Calculated properties

PBEsol predicts that Sb3AlN3P (space group P3m1) has a density of states within about 0.2 eV of the Fermi level of 0.225 states/eV per atom.

r²SCAN gives Co$_{2}$CaAs$_{2}$ (space group P-3m1) a density of states within about 0.2 eV of the Fermi level of 0.786 states/eV per atom.

r²SCAN predicts that Pt2HfGe2 (space group I4/mmm) has a density of states within about 0.2 eV of the Fermi level of 0.439 states/eV per atom.

r2SCAN-L gives RuN$_{2}$ (ruthenium dinitride) (space group Pnnm) (+3% [001] uniaxial strain) (remark: doubtful: the average over energy may be far from the value at the Fermi level itself, and can even change the other way) a density of states within about 0.2 eV of the Fermi level of 0.442 states/eV per atom.

HSE06+D3(BJ) predicts that CdTa$_{2}$Cl$_{6}$ (space group C2/m) (remark: doubtful) has a density of states within about 0.2 eV of the Fermi level of 0.190 states/eV per atom.

LAK predicts that β-zirconium monosilicide (space group Cmcm) has a density of states within about 0.2 eV of the Fermi level of 0.268 states/eV per atom.

r²SCAN gives AlPt$_{2}$MgSr (space group I-4m2) a density of states within about 0.2 eV of the Fermi level of 0.395 states/eV per atom.

AM05 predicts that AuPt$_{6}$As (space group Fm-3m) has a density of states within about 0.2 eV of the Fermi level of 0.983 states/eV per atom.

HISS gives Al$_{2}$InNAs$_{2}$ (space group Cm) (in the unit cell of InAl$_{2}$NSb$_{2}$) a density of states within about 0.2 eV of the Fermi level of 0.217 states/eV per atom.

PBEsol gives InCo (space group Pm-3m) a density of states within about 0.2 eV of the Fermi level of 0.708 states/eV per atom, a mean Fermi velocity of 3.237 10⁵ m/s, a spin polarisation near the Fermi level of 32.94 % and a largest spin moment on one atom of 0.315 μB.

MS0 predicts that VNb$_{2}$HfN$_{4}$ (space group P3m1) has a density of states within about 0.2 eV of the Fermi level of 0.223 states/eV per atom.

HSE06 predicts that RuMoVTa (space group P4mm) (+1.5% (100) biaxial strain, out-of-plane dimension fixed) has a density of states within about 0.2 eV of the Fermi level of 0.252 states/eV per atom, a mean Fermi velocity of 4.608 10⁵ m/s, an energy relative to the unstrained cell of 12.92 meV/atom and a mean in-plane stress, positive in tension of 8.953 GPa.

HISS predicts that Ni$_{3}$Si (trinickel silicide) (space group Pm-3m) has a density of states within about 0.2 eV of the Fermi level of 0.327 states/eV per atom and a mean Fermi velocity of 2.089 10⁵ m/s.

WC gives CuPbBi (space group F-43m) (at 3 GPa) a density of states within about 0.2 eV of the Fermi level of 0.336 states/eV per atom and a mean Fermi velocity of 6.055 10⁵ m/s.

rMS-RPBEl predicts that GaV$_{2}$C MAX phase has a density of states within about 0.2 eV of the Fermi level of 0.581 states/eV per atom.

r²SCAN predicts that AlWS$_{4}$ (space group Cmmm) has a density of states within about 0.2 eV of the Fermi level of 0.582 states/eV per atom.

r²SCAN gives Ga$_{2}$Sc$_{6}$O (space group Fm-3m) a density of states within about 0.2 eV of the Fermi level of 1.039 states/eV per atom.

PBEsol predicts that RhMo (space group P4/mmm) has a density of states within about 0.2 eV of the Fermi level of 0.512 states/eV per atom and a mean Fermi velocity of 7.329 10⁵ m/s.

MS-B86bl predicts that IrW$_{2}$Ta$_{2}$ (space group I4/mmm) has a density of states within about 0.2 eV of the Fermi level of 0.737 states/eV per atom.

LDA gives L12 Pd$_{3}$Cr (remark: not the ground state) a density of states within about 0.2 eV of the Fermi level of 1.241 states/eV per atom, a mean Fermi velocity of 2.573 10⁵ m/s, a spin polarisation near the Fermi level of 60.98 % and a largest spin moment on one atom of 2.495 μB.

LDA gives Al$_{3}$Ni$_{5}$ (space group Im-3m) a density of states within about 0.2 eV of the Fermi level of 0.546 states/eV per atom.

BEEF-vdW predicts that Zn$_{2}$Cu$_{2}$La (space group I4/mmm) has a density of states within about 0.2 eV of the Fermi level of 0.689 states/eV per atom, a shear modulus (Hill average) of 13.34 GPa, a Young's modulus (Hill average) of 37.56 GPa, an elastic constant C11 of 79.82 GPa, an elastic constant C12 of 58.79 GPa and an elastic constant C13 of 63.58 GPa.

HSE06 predicts that Ni$_{2}$PdHfGe$_{2}$ (space group P4mm) ((001) in-plane biaxial strain of +1%) has a density of states within about 0.2 eV of the Fermi level of 0.665 states/eV per atom.

r²SCAN gives TiScBa$_{2}$O$_{6}$ (space group Fm-3m) (in the unit cell of Ba$_{2}$ScSnO$_{6}$) a density of states within about 0.2 eV of the Fermi level of 0.676 states/eV per atom.

r²SCAN gives AlNi$_{3}$Ti$_{2}$ (space group P4/mmm) a density of states within about 0.2 eV of the Fermi level of 0.959 states/eV per atom, a shear modulus (Hill average) of 39.64 GPa, a Young's modulus (Hill average) of 110.4 GPa, an elastic constant C11 of 180.6 GPa, an elastic constant C12 of 165.1 GPa and an elastic constant C13 of 155.4 GPa.

PBEsol gives HgMg$_{2}$O$_{3}$ (space group I4/mmm) a density of states within about 0.2 eV of the Fermi level of 0.053 states/eV per atom, a shear modulus (Hill average) of 50.55 GPa, a Young's modulus (Hill average) of 135.8 GPa, an elastic constant C11 of 242.3 GPa, an elastic constant C12 of 96.31 GPa and an elastic constant C13 of 113.1 GPa.

r²SCAN predicts that AlInTi$_{2}$C (space group P4/mmm) (in the unit cell of Sc$_{2}$InAlC) has a density of states within about 0.2 eV of the Fermi level of 0.923 states/eV per atom, a Drude plasma energy (mean over directions) of 3.612 eV, a Drude plasma energy (in the basal plane) of 3.624 eV, a Drude plasma energy (along c) of 3.586 eV, a resistivity times mean free path, ρλ (mean over directions) of 12.40 10⁻¹⁶ Ω m² and a resistivity times mean free path, ρλ (in the basal plane) of 12.95 10⁻¹⁶ Ω m².

r²SCAN predicts that InSc$_{2}$YN (space group P4/mmm) (+0.75% [110] uniaxial strain) has a density of states within about 0.2 eV of the Fermi level of 0.475 states/eV per atom, an energy relative to the unstrained cell of 0.735 meV/atom and a uniaxial stress, positive in tension of 1.611 GPa.

r2SCAN+rVV10 gives GaNiIrBa (space group R3m) a density of states within about 0.2 eV of the Fermi level of 0.709 states/eV per atom, a mean Fermi velocity of 2.404 10⁵ m/s, a Drude plasma energy (mean over directions) of 2.035 eV, a Drude plasma energy (in the basal plane) of 2.373 eV, a Drude plasma energy (along c) of 1.079 eV and a resistivity times mean free path, ρλ (mean over directions) of 36.61 10⁻¹⁶ Ω m².

LDA predicts that MoNi2Al (space group P4/mmm) has a density of states within about 0.2 eV of the Fermi level of 0.757 states/eV per atom and a mean Fermi velocity of 3.941 10⁵ m/s.

r²SCAN predicts that Cu$_{2}$AgSr (space group R-3m) has a density of states within about 0.2 eV of the Fermi level of 0.369 states/eV per atom, a mean Fermi velocity of 7.385 10⁵ m/s, a Drude plasma energy (mean over directions) of 5.371 eV, a Drude plasma energy (in the basal plane) of 6.140 eV, a Drude plasma energy (along c) of 3.339 eV and a resistivity times mean free path, ρλ (mean over directions) of 14.43 10⁻¹⁶ Ω m².

PBEsol predicts that CoNiTe2O2 (space group P4mm) (+2.4% biaxial strain in the (001) plane) has a density of states within about 0.2 eV of the Fermi level of 0.696 states/eV per atom, a spin polarisation near the Fermi level of 0.12 %, a largest spin moment on one atom of 0.527 μB and a mean in-plane stress, positive in tension of 4.106 GPa.